Simulation summary

[RPBE] P at the (10-11)[1-210] symmetric tilt grain boundary in hcp Ru, 1.52 solute atoms per nm² (remark: the same calculation in r2SCAN missed its lab check): min. E_seg, E(most stable segregation site) − E(most stable site in bulk Ru) = -1.05 eV
[PBE0-D3(BJ)//ωB97X-D3(BJ)] gaseous GaMe(OMe), name: methoxo(methyl)gallium (remark: not checked against measurements): IE_v = 7.61 eV, IE_ad = 6.60 eV, EA_v = 0.93 eV, EA_ad = 1.35 eV, anion VDE = 1.60 eV
[ωB97X-D3(BJ)] first-order saddle point on the gas-phase protolysis pathway from TiF4 + HCOOH to Ti(HCOO)F3 + HF, on the singlet potential energy surface: breaking Ti–F bond length = 2.30 Å, MBO of the breaking Ti–F bond = 0.28, breaking H–O bond length = 1.73 Å, MBO of the breaking H–O bond = 0.07, incipient Ti–O bond distance = 1.98 Å, Ti–O Mayer bond order (forming bond) = 0.89
[RPBE + defect scattering theory] NiSi2 (nickel disilicide) (Fm-3m), off-center F on the Ni site (remark: not checked against measurements; the real crystal may never be dilute in its defects): specific residual resistivity (dilute limit) = 26.7 μΩ cm per at.%
[LAK on r²SCAN+rVV10 geometries] P-doped 2H-MoSe2 (P63/mmc) with 2.08% of Se sites substituted (6.7×10²⁰ cm⁻³), non-SOC calculation, bulk layered phase, ordered array of charge-neutral dopants, undoped lattice constants from r2SCAN+rVV10 (remark: not checked against measurements): energy shift of the top of the valence band on doping, with the cores of the host atoms lined up = 0.126 eV, remaining spectral weight at the top of the valence band = 87 %, P character at the top of the valence band = 5.4 %, CBM shift upon doping, with host-core alignment = 0.033 eV, conduction-band-edge spectral weight after doping = 98 %, P contribution to the conduction band minimum = 0.2 %
[optB88-vdW//r²SCAN+rVV10] OH-terminated amorphous SiO2 (4.1 OH nm⁻²), reaction [C2H3O2]* + Mo(PhEt)2 → [C2H3O2]Mo(PhEt)* + PhEt (Mo(PhEt)2 = bis(ethylbenzene)molybdenum) at a full inhibitor layer of acetic acid (bound by AcOH + OH* → C2H3O2* + H2O; 3.4 per nm²), 1.45 nm² supercell (remark: not checked against measurements; from a constrained structure, not a true saddle; one patch of a glass that a learned potential made; the slab has a lower form): TS energy relative to separated reactants = 0.96 eV, activation barrier from the adsorbed state = 1.93 eV
[LC-ωPBE-D3(BJ)/SMD//B3LYP-D4] GeF3-GeH3 + F⁻ reaction in water (Ge-Ge cleavage, Ge cluster model), 3 extra explicit H2O, [etchant] = 1 M, associative pathway (remark: this method missed its lab check; the change with temperature is unreliable; ωB97M-V's barriers for Ge and SiGe are far above those from measured etch rates): decadic logarithm of the Eyring–Polanyi rate per bond in s⁻¹ at 80 °C with etchant at 1 mol dm⁻³ = -11.2
[ωB97M-V/SMD//B3LYP-D4 with no outer waters] [SbF5(OH)]⁻ anion in water, octahedral coordination, spin singlet: HOMO energy = -11.929 eV, ε_LUMO (orbital may be diffuse) = -0.107 eV, implicit-solvent free energy of solvation = -220.4 kJ mol⁻¹, electric dipole moment with respect to the center of mass = 3.41 D
[DFT (r2SCAN)] substitutional ruthenium on an copper site in a-Cu50Zr50, site average (remark: this method missed its lab check; a learned potential made the glass; some hops end in hardly any well; only 1 site gave a value; sites were chosen for an easy hop of the host's atom): Ea(vacancy hop) − Ea(Cu self-hop), from barrier difference minus vacancy binding = -0.16 eV
[PBEsol (partly with r²SCAN force constants) + T-matrix and Boltzmann transport] ZnInGaO4 (IGZO) (R3m), Na dopant on an In site, ordered structure, charge state -2, phonon-carrier scattering neglected, defect concentration 1×10²⁰ cm⁻³, directionally averaged (remark: the same calculation in r2SCAN missed its lab check on dopants that give free carriers; the defect's scattering is probably a little low; the change in the bonds probably reaches beyond the atoms calculated; the real, disordered material conducts heat much less well): 200 K lattice thermal conductivity = 31.8 W/m·K, 400 K lattice thermal conductivity = 14.4 W/m·K, 600 K lattice thermal conductivity = 9.28 W/m·K
[B2GP-PLYP-D3(BJ)//ωB97X-D3(BJ)] reaction Ni(CO)3(NH3)(g) + e⁻ → Ni(CO)3⁻(g) + NH3(g) (remark: not checked against measurements; spin-contaminated): 0 K thermochemical threshold energy = 0.16 eV
[RPBE//rev-vdW-DF2] the reaction N(CH3)2* + HCOOH* → HN(CH3)2* + HCOO* on W(110): activation energy relative to the separately adsorbed reactants = 0.51 eV